Si3N4 on the polar faces of Al0.25Ga0.75N, Al atom (bonded to 4 N at 1.87 to 1.93 Å; 2.0 Å from the defect's centre; 3.1 Å into the Al0.25Ga0.75N from the interface at the N face (000-1) of Al0.25Ga0.75N) at interstitial H (charge +1; 5.1 Å into the Al0.25Ga0.75N from the interface at the N face (000-1) of Al0.25Ga0.75N) in a stack | HSE06 hybrid DFT (remark: one small model of the interface) | Al IAO charge (ground state): 1.06 e